DFT results

GdGaO3 in R-3c / r2SCAN / ΔE_f -2.90 eV per atom